Computed values

NbW3 (Fm-3m); PET-OMAD-S (machine-learned potential); E_f 0.0 eV atom⁻¹
ZrCoZn (P-62m, #189); WC (remark: doubtful: it includes the strain energy of another functional's geometry); E_f -0.4 eV atom⁻¹
PtCu4Ga (P-3m1, #164); SG4 (remark: doubtful: it includes the strain energy of another functional's geometry); E_f -0.2 eV atom⁻¹
Ba3As2Sb (P-62m, #189); HSE06; E_f -1.2 eV atom⁻¹
Sc6MnAs2 (P-62m, #189); PBEsol; E_f -0.7 eV atom⁻¹
MgPt4Ni4 (I4/mmm); LDA (remark: doubtful: it includes the strain energy of another functional's geometry); E_f -0.2 eV atom⁻¹
Mn2CoPtNi8 (P2/m, #10); MACE-MPA-0 (machine-learned potential); E_f -0.1 eV atom⁻¹
TiMnSb (Pnma, #62); PET-OMat-S (machine-learned potential); E_f -0.3 eV atom⁻¹
Cr2MnZnF8 (C2/m, #12); PBEsol (remark: not the ground state); E_f -2.2 eV atom⁻¹
InSb2S4F (C2/m); SevenNet-0+D3(BJ) (machine-learned potential); E_f -0.8 eV atom⁻¹
ordered Zr0.25Ti0.75N (I4/mmm, #139); PBEsol; E_f -1.9 eV atom⁻¹
GeSi2O6 (C2/c, #15); PBEsol; E_f -2.4 eV atom⁻¹
BaSr4Ca8 (C2/m, #12); HSE06 (remark: doubtful: it includes the strain energy of another functional's geometry); E_f 0.0 eV atom⁻¹
ordered Cd0.2Hg0.8S0.4Se0.6 (I-4m2, #119); PET-OMat-S (machine-learned potential); E_f -0.3 eV atom⁻¹
Cd7HgSe7Te (P3m1); r2SCAN+rVV10; E_f -0.6 eV atom⁻¹
Mg2Zn3SSe4 (R3m); PET-OMat-S (machine-learned potential); E_f -0.9 eV atom⁻¹
Hg2Be3Se3Te2 (Cm, #8); LDA (remark: doubtful: it includes the strain energy of another functional's geometry); E_f -0.4 eV atom⁻¹
KZrTe2 (R3m, #160); HSE06 (remark: doubtful: it includes the strain energy of another functional's geometry); E_f -1.1 eV atom⁻¹
ordered Hf0.5Ti0.5NiSi (Pmn21, #31); SevenNet-0 (machine-learned potential); E_f -0.9 eV atom⁻¹
Cd2ZnS3 (Pmn21, #31); GAM (remark: doubtful: it includes the strain energy of another functional's geometry); E_f -0.6 eV atom⁻¹
Mg3Zn4Se7 (R3m, #160); AM05 (remark: doubtful: it includes the strain energy of another functional's geometry); E_f -0.9 eV atom⁻¹
Zr4Zn3Al (P4/mmm, #123); PBEsol; E_f -0.3 eV atom⁻¹
Mg4Sc3TiRh4Pt4 (P-42m); r2SCAN; E_f -1.0 eV atom⁻¹
ScCu5 (F-43m); MS2 (remark: doubtful: it includes the strain energy of another functional's geometry); E_f -0.2 eV atom⁻¹